{"formula": "GaN", "case": "(Mn_Ga + Sn_Ga) complex, charge 0, spin 5/2, about C1 symmetry, nucleus: Sn with 4 N at 2.00 to 2.05 Å, part of the defect, 3.24 Å from the atom with the most spin", "xc": "hybrid DFT (HSE06)", "remark": "the isotropic part lacks core polarization", "tin-119 hyperfine tensor eigenvalue with the smallest absolute value [MHz]": -24.2, "principal ¹¹⁹Sn hyperfine coupling constant of intermediate magnitude [MHz]": -25.8, "principal ¹¹⁹Sn hyperfine coupling constant of largest magnitude [MHz]": -28.1}
{"formula": "GaAs", "case": "(Sn_Ga + v_Ga) complex, charge -1, spin 1/2, about C1 symmetry, nucleus: Sn with 4 As at 2.58 to 2.61 Å, part of the defect, 4.6 Å from the atom with the most spin", "xc": "hybrid DFT (HSE06)", "remark": "probably depends on the cell's size; sensitive to the k-mesh; rough, as it's sensitive to the k-mesh; the isotropic part lacks core polarization", "tin-119 hyperfine tensor eigenvalue with the smallest absolute value [MHz]": 9.47, "principal ¹¹⁹Sn hyperfine coupling constant of intermediate magnitude [MHz]": 11.8, "principal ¹¹⁹Sn hyperfine coupling constant of largest magnitude [MHz]": 12.2}
{"formula": "cassiterite (SnO2)", "case": "Pt_Sn center, charge +1, spin 1/2, about D2h symmetry, nucleus: Sn with 6 O at 2.05 to 2.16 Å, 3.73 Å from the atom with the most spin, mean of 4 alike", "xc": "hybrid DFT (HSE06)", "remark": "the isotropic part lacks core polarization", "tin-119 hyperfine tensor eigenvalue with the smallest absolute value [MHz]": 39.2, "principal ¹¹⁹Sn hyperfine coupling constant of intermediate magnitude [MHz]": 41.0, "principal ¹¹⁹Sn hyperfine coupling constant of largest magnitude [MHz]": 44.9}